Computed values

Compound; Symmetry; Functional; V/N [A^3/atom]
trigonal Hg1 S1 Se1 Zn1; No. 156; PBE+U; 24.7